DFT results

MgCdZnO3 (space group P3m1) was studied in PET-MAD-S 1.6 (machine-learned potential), where its lowest zone-centre optic mode frequency (negative when imaginary) equals 52.43 cm^-1, its direction-averaged lattice contribution to the thermal conductivity at 300 K equals 18.26 W/(m·K), its κ_lat ⊥ c at 300 K equals 22.52 W/(m·K), its c-axis lattice thermal conductivity at 300 K equals 9.727 W/(m·K) and its directionally averaged lattice thermal conductivity at 300 K without isotope scattering equals 19.51 W/(m·K).
Within PBEsol, Ca2Ga4Se5S3 (space group P1, no. 1) is found to have a mean electronic dielectric constant ε_∞ of 6.913 and an isotropically averaged refractive index n(λ → ∞) of 2.629.
HfTaSi2 (space group P4/mmm, no. 123) (with the lattice vectors of HfTaAl2) was studied in OFR2, where its density of states within about 0.2 eV of the Fermi energy equals 0.607 states/eV per atom.
CsNa2Bi (space group Fm-3m, no. 225) was studied in SCAN, where its atomic volume equals 34.3 Å^3/atom.
Ba2LaRuO6 (space group R-3, no. 148) was studied in B1WC (remark: not the ground state), where its net magnetization equals 0.30 Bohr magnetons per atom.
Within PBEsol, SrLaPd2As2 (space group P-3m1, no. 164) is found to have a K_0 of 84 GPa.
Within r2SCAN, MoPt2 (space group Immm, no. 71) (biaxially strained by +0.8% in the (100) plane) (remark: without LO-TO splitting) is found to have an ω_max(Γ) of 173 cm^-1.
Ti3VC2 (space group R-3m, no. 166) (with the lattice vectors of Ti3TaC2) was studied in r2SCAN, where its phonon-induced electrical resistivity parallel to the basal plane at 300 K equals 53.94 μΩ cm, its phonon-limited electrical resistivity ρ_c at 300 K equals 64.33 μΩ cm, its electron-phonon coupling constant λ equals 0.454 and its electron mean free path at 300 K equals 2.936 nm.
Within r2SCAN+D3(BJ), BiSbAlS4Br (space group Cm, no. 8) (biaxially strained by -0.8% in the (001) plane) is found to have an atomic volume of 23.3 Å^3/atom.
Au2Ni2SnSb (space group I4mm, no. 107) was studied in SOGGA11, where its density of states within about 0.2 eV of the Fermi energy equals 0.731 states/eV per atom.
CsRbAl2S4 (space group C2, no. 5) was studied in PBEsol (remark: without LO-TO splitting), where its ω_max(Γ) equals 519 cm^-1.
Within GW (G₀W₀@r2SCAN), In2Al3GaAs4P2 (space group Cm, no. 8) (2 GPa) is found to have a computed lowest direct bandgap of 1.570 eV.
MgMnCo2 (space group P4/mmm, no. 123) (-2.25% (001) biaxial strain, out-of-plane dimension fixed) was studied in r2SCAN, where its average nearest-neighbor distance ⟨d_NN⟩ equals 2.441 Å, its smallest first-neighbour distance of cobalt equals 2.380 Å and its longest center-to-vertex distance in the Co coordination polyhedron equals 2.799 Å.
CaZr2TeO8 (space group Cmmm) (+3% biaxial strain in the (001) plane, other dimensions held) was studied in HSE06+BSE, where its binding energy of the lowest Q = 0 exciton equals 0.781 eV and its refractive index n at 589 nm with electron-hole interaction equals 2.082.
Within HISS, FeRuIr6 (space group Cmmm) (remark: not the ground state; doubtful) is found to have a highest Γ-point phonon frequency of the simulation cell of 237.9 cm^-1.
Within SevenNet-l3i5 (machine-learned potential), IrGaO4 (space group I41md, no. 109) is found to have a lowest zone-centre optic mode frequency (negative when imaginary) of 124.2 cm^-1.
Within PET-MAD-S 1.6 (machine-learned potential), MgZn3O4 (space group Cmmm) (-0.8% uniaxial strain along [100]) is found to have a direction-averaged lattice contribution to the thermal conductivity at 300 K of 10.16 W/(m·K) and a directionally averaged lattice thermal conductivity at 300 K without isotope scattering of 10.31 W/(m·K).
delafossite YCuO2 (space group R-3m) was studied in r2SCAN+SOC, where its atomic volume equals 15.3 Å^3/atom.
ZrIn3 (space group I4/mmm, no. 139) was studied in PET-MAD-S 1.6 (machine-learned potential), where its lowest zone-centre optic mode frequency (negative when imaginary) equals 86.38 cm^-1.
Within HSE06, NbPtCu4 (space group F-43m, no. 216) is found to have a heat of formation of -0.16 eV/atom.
Within PBEsol, Cs4TlCl5 (space group I4, no. 79) (-2.4% strain applied along the [100] axis) is found to have an atomic volume of 38.8 Å^3/atom.
AuCu5 (space group P-62m, no. 189) was studied in r2SCAN, where its mass density equals 11.34 g cm⁻³, its average nearest-neighbor distance ⟨d_NN⟩ equals 2.574 Å, its unit-cell parameter a equals 4.524 Å, its c equals 4.254 Å and its mean distance d_avg of the 12 nearest atoms from the Cu site equals 2.606 Å.
Within PET-OMAD-S (machine-learned potential), RbLi2YCl6 (space group R-3, no. 148) (+5.4% [0001]/[1-100] shear strain) is found to have an energy relative to the unstrained structure of 1.392 meV/atom and a τ of 0.287 GPa.
Within PBEsol, Cu2TlAlSe4 (space group I-4, no. 82) is found to have a K_0 of 64 GPa.
Ba5SSe4 (space group Immm) (+0.8% uniaxial strain along [010]) was studied in PBEsol, where its atomic volume equals 34.6 Å^3/atom.
Within GFN1-xTB (tight binding), ordered Sn0.5Ge0.25Si0.25 (space group C2/m, no. 12) is found to have a K_0 of 56 GPa.
CdPdAu6 (space group I4/mmm, no. 139) was studied in BLYP, where its atomic volume equals 19.4 Å^3/atom.
BaPdSi2Ge (space group Fmm2) was studied in PBEsol, where its average bond length from Ge to its 4 closest atoms equals 2.636 Å.
Within r2SCAN, IrPt2Cu (space group Pmmm, no. 47) is found to have a heat of formation of 0.00 eV/atom.
Within HSE06, Ba2Bi2O2S3 (space group C2/m, no. 12) (-2.25% (100) biaxial strain, out-of-plane dimension fixed) is found to have a computed VBM–CBM gap of 2.30 eV.
Hf3S2Se2Te2 (space group P3m1, no. 156) (biaxially strained by -1.5% in the (0001) plane) was studied in rVV10 (remark: without LO-TO splitting), where its ω_max(Γ) equals 288 cm^-1.
ZrRuFeSn (space group F-43m, no. 216) was studied in r2SCAN+rVV10, where its computed lowest direct bandgap equals 0.320 eV.